Calculated properties

Calculations on the cesium protactinium chloride Cs$_{2}$PaCl$_{7}$ in C2/c with r2SCAN+rVV10 yield an electrons per atom (filled shells, Cs 5p) of 6.0, a band centre from the valence band top (filled shells, Cs 5p) of -6.15 eV, an electrons per atom (filled shells, Pa 6d) of 2.5, an electrons per atom (filled shells, Pa 5f) of 1.5, a band centre from the valence band top (filled shells, Pa 5f) of -1.41 eV and an electrons per atom (filled shells, Cl 3p) of 5.4.
With r2SCAN, we obtain for Tm5Ir4Ge10 in P4/mbm an electrons per atom (filled shells, Tm 5d) of 2.1, a band centre from the Fermi level (filled shells, Tm 5d) of -3.16 eV, an electrons per atom (filled shells, Ir 5d) of 8.1, a band centre from the Fermi level (filled shells, Ir 5d) of -3.39 eV, an electrons per atom (filled shells, Ge 4s) of 1.4 and a band centre from the Fermi level (filled shells, Ge 4s) of -9.13 eV.
Calculations on the lanthanum nickel tin antimonide La$_{2}$Ni$_{4}$SnSb$_{3}$ in P-4m2 with r2SCAN yield an electrons per atom (filled shells, La 5d) of 2.3, a band centre from the Fermi level (filled shells, La 5d) of -2.65 eV, an electrons per atom (filled shells, La 4f) of 0.2, a band centre from the Fermi level (filled shells, La 4f) of -1.70 eV, an electrons per atom (filled shells, Ni 3d) of 9.0 and a band centre from the Fermi level (filled shells, Ni 3d) of -1.86 eV.
With r2SCAN, we obtain for the Sc-Co-Ru compound Sc$_{3}$Co$_{2}$Ru in P4/mmm an electrons per atom (filled shells, Sc 3d) of 1.9, a band centre from the Fermi level (filled shells, Sc 3d) of -1.71 eV, an electrons per atom (filled shells, Co 3d) of 7.9, a band centre from the Fermi level (filled shells, Co 3d) of -1.58 eV, an electrons per atom (filled shells, Ru 4d) of 7.6 and a band centre from the Fermi level (filled shells, Ru 4d) of -1.78 eV.
Calculations on Be2SnSiP4 in I-4 with r2SCAN yield an electrons per atom (filled shells, Sn 5s) of 1.2, a band centre from the valence band top (filled shells, Sn 5s) of -7.97 eV, an electrons per atom (filled shells, Sn 5p) of 2.2, an electrons per atom (filled shells, Si 3p) of 2.4, an electrons per atom (filled shells, P 3p) of 3.7 and a band centre from the valence band top (filled shells, P 3p) of -3.18 eV.
With r2SCAN+rVV10, we obtain for C$_{2}$H$_{5}$O$_{6}$P in P2$_{1}$/c an electrons per atom (filled shells, O 2p) of 4.8 and a band centre from the valence band top (filled shells, O 2p) of -3.20 eV.
With r2SCAN+rVV10, we obtain for the cesium radium tantalum sulfide CsRaTaS$_{4}$ in P2$_{1}$/m an electrons per atom (filled shells, Cs 5p) of 6.0, a band centre from the valence band top (filled shells, Cs 5p) of -7.19 eV, an electrons per atom (filled shells, Ta 5d) of 3.7, an electrons per atom (filled shells, S 3p) of 4.8 and a band centre from the valence band top (filled shells, S 3p) of -1.54 eV.
With r2SCAN+rVV10, we obtain for the cesium cerium sulfide CsCeS$_{2}$ in R-3m an electrons per atom (filled shells, Cs 5p) of 6.0, a band centre from the valence band top (filled shells, Cs 5p) of -9.64 eV, an electrons per atom (filled shells, Ce 5d) of 1.7, an electrons per atom (filled shells, Ce 4f) of 1.2, a band centre from the valence band top (filled shells, Ce 4f) of -0.31 eV and an electrons per atom (filled shells, S 3p) of 4.9.
Calculations on Ir2AuIn4 in R-3m with r2SCAN yield an electrons per atom (filled shells, Ir 5d) of 8.2, a band centre from the Fermi level (filled shells, Ir 5d) of -2.25 eV, an electrons per atom (filled shells, Au 5d) of 9.6, a band centre from the Fermi level (filled shells, Au 5d) of -4.62 eV, an electrons per atom (filled shells, In 5s) of 1.2 and a band centre from the Fermi level (filled shells, In 5s) of -5.69 eV.
With r2SCAN, we obtain for the Ag-Au-In compound Ag$_{4}$AuIn in C2/m an electrons per atom (filled shells, Ag 4d) of 9.8, a band centre from the Fermi level (filled shells, Ag 4d) of -4.97 eV, an electrons per atom (filled shells, Au 5d) of 9.7, a band centre from the Fermi level (filled shells, Au 5d) of -4.56 eV, an electrons per atom (filled shells, In 5s) of 1.4 and a band centre from the Fermi level (filled shells, In 5s) of -6.07 eV.
With r2SCAN, we obtain for the La-Pt-Sn compound La$_{3}$Pt$_{4}$Sn$_{4}$ in Immm an electrons per atom (filled shells, Sn 5s) of 1.4, a band centre from the Fermi level (filled shells, Sn 5s) of -7.95 eV, an electrons per atom (filled shells, Sn 5p) of 2.6 and a band centre from the Fermi level (filled shells, Sn 5p) of -3.47 eV.
With r2SCAN+rVV10, we obtain for Rb$_{2}$ZrIBr$_{5}$ in I4mm an electrons per atom (filled shells, Rb 4p) of 6.0, a band centre from the valence band top (filled shells, Rb 4p) of -9.88 eV, an electrons per atom (filled shells, Zr 4d) of 2.5, an electrons per atom (filled shells, I 5p) of 5.4, a band centre from the valence band top (filled shells, I 5p) of -1.10 eV and an electrons per atom (filled shells, Br 4p) of 5.5.
Calculations on the titanium vanadium silicide Ti$_{2}$VSi$_{6}$ in C222 with r2SCAN yield an electrons per atom (filled shells, Ti 3d) of 3.2, a band centre from the Fermi level (filled shells, Ti 3d) of -1.91 eV, an electrons per atom (filled shells, V 3d) of 4.2, a band centre from the Fermi level (filled shells, V 3d) of -1.80 eV, an electrons per atom (filled shells, Si 3p) of 2.8 and a band centre from the Fermi level (filled shells, Si 3p) of -4.11 eV.
With r2SCAN, we obtain for InNpO$_{4}$(OH)$_{2}$ in P-1 an electrons per atom (filled shells, Np 5f) of 3.5, a band centre from the valence band top (filled shells, Np 5f) of -2.09 eV, an electrons per atom (filled shells, O 2p) of 4.6, a band centre from the valence band top (filled shells, O 2p) of -2.48 eV, an electrons per atom (filled shells, H 1s) of 0.3 and a band centre from the valence band top (filled shells, H 1s) of -5.49 eV.
Calculations on C16H16F3NO4 in P-1 with r2SCAN+rVV10 yield an electrons per atom (filled shells, N 2p) of 3.1, a band centre from the valence band top (filled shells, N 2p) of -5.84 eV, an electrons per atom (filled shells, F 2p) of 5.1 and a band centre from the valence band top (filled shells, F 2p) of -6.98 eV.
Calculations on GdNiO3 in R-3c with r2SCAN+U yield an electrons per atom (filled shells, O 2p) of 4.9 and a band centre from the Fermi level (filled shells, O 2p) of -3.25 eV.